Task: estimate the PBEsol result for the (100) face of potassium mercury oxide (K2HgO2) (I4/mmm, no. 139) (3.9 Å thick).
Answer: mean nearest-neighbour (NN) spacing 2.181 Å, extent of the slab's atomic coordinates along the surface normal 2.783 Å and smallest interatomic separation 1.975 Å